First-principles data

When interstitial Cu in trigonal Se [P3121] is calculated with hybrid DFT (HSE06), the (+/0) charge transition level above the VBM is 1.06 eV, the (+/0) charge transition level below the CBM is 0.51 eV, the (0/−) charge transition level above the VBM is 1.29 eV and the (0/−) charge transition level below the CBM is 0.28 eV.

When the (100) surface of CaSeO3 [P21/c] (ending in O over Se) is calculated with DFT (r2SCAN), the theoretical band gap at the surface is 4.82 eV.

We ran DFT (r2SCAN) on a statistically disordered mixed crystal of Ti3Si0.714Ge0.286C2 [No. 194] and found that its enthalpy of formation is -0.93 eV/atom.

We ran DFT (r2SCAN) on a BeGeN2(1 0 0) slab [No. 33] (terminated by BeGeN2 over BeGeN2, from the bulk band edges) and found that its VBM depth below vacuum is 6.20 eV.

We ran r2SCAN+rVV10 with HSE06 band edges on substitutional antimony on the selenium site (SbSe) in CsTeSe3 [No. 14] (site 4e at 0.45 0.2 0.58, in the growth that favours it most) and found that its formation energy for EF in the middle of the band gap is 0.88 eV.

When an isolated Al solute atom in molybdenum sulfide Mo15S19 [No. 176] is calculated with DFT (r2SCAN) (remark: it replaces S; with a chemical potential of -1.47 eV for the replaced atom), the solution enthalpy referenced to the pure solute element is -0.02 eV.

We ran DFT (r2SCAN) on an Ag3Cu3P2S8(0 1 1) slab [No. 1] (terminated by Ag over S and CuS, from the bulk band edges) and found that its VBM depth below vacuum is 5.21 eV.

We ran DFT (r2SCAN) on an isolated Sn solute atom in B2 FeCo [No. 221] (remark: it replaces Fe) and found that its dissolution energy at saturation is 0.66 eV and its ΔV is 7.9 Å³ per solute atom.

We ran r2SCAN+rVV10 with HSE06 band edges on Y vacancy in Sr2YAlTe5 [Cmc21] (in the growth that favours it most) (remark: further charges may be stable) and found that its formation energy for EF in the middle of the band gap is 1.70 eV.

When a vacancy on the selenium sublattice (VSe) in Se2S [No. 5] is calculated with DD-RSH-CAM (remark: From another starting structure this defect rearranged the whole cell, so a lower form exists, its energies are upper limits, and its levels may be wrong), the (−/2−) charge transition level above the VBM is 1.63 eV and the (−/2−) charge transition level below the CBM is 0.63 eV.

We ran DFT (r2SCAN) on the (2 0 -1) facet of Mg3PdGa3 intermetallic [No. 12] (terminated by Mg over Mg and Mg) and found that its mean in-plane tensile surface stress is 0.8 N/m.

We ran DFT (r2SCAN) on the (0 1 0) facet of calcium manganese nitride Ca3MnN3 [No. 63] (terminated by Ca over 2 Ca) (remark: The ionisation energy lies outside the usual range, so it may be wrong) and found that its local magnetic moment of the topmost Mn atoms is 1.62 μB.

We ran r2SCAN+rVV10 on the lithium uranium bromide LiUBr4 [No. 12] and found that its energy above the convex hull is 86 meV atom⁻¹, its cohesive energy is 3.93 eV/atom, its mass per unit volume is 5.04 g/cm^3 and its ΔEf with SOC is -1.645 eV/atom.

We ran r2SCAN+rVV10 with HSE06 band edges on a vacancy on the aluminum sublattice (VAl) in potassium aluminum arsenide K3Al2As3 [No. 11] (in the growth that favours it most) (remark: further charges may be stable) and found that its formation energy for EF in the middle of the band gap is 1.45 eV.

We ran DD-RSH-CAM on substitutional carbon on the oxygen site (CO) in alumina [No. 60] (site 8d at 0.15 0.39 0.4) and found that its (−/2−) charge transition level above the VBM is 6.40 eV and its (−/2−) charge transition level below the CBM is 2.93 eV.

When a vacancy on the oxygen sublattice (VO) in ScAlCO [No. 186] is calculated with r2SCAN with HSE06 band edges (remark: further charges may be stable), the no. of unpaired electrons for defect charge +1 is 1 and the no. of unpaired electrons for defect charge 0 is 0.00.